Simulation summary

When an O atom (neighbours Ga at 1.81 Å (which has 4 O), Ga at 1.87 Å (4 O), In at 2.20 Å (6 O)) in In-Ga-O in the amorphous phase (In:Ga at. ratio 1:2) (non-defective cell, melt-quench realization 6) is calculated with r2SCAN (remark: not checked against measurements; a learned potential made the glass), the O 1s binding energy shift in the initial-state approximation, relative to the O mean in the pristine film is 0.09 eV.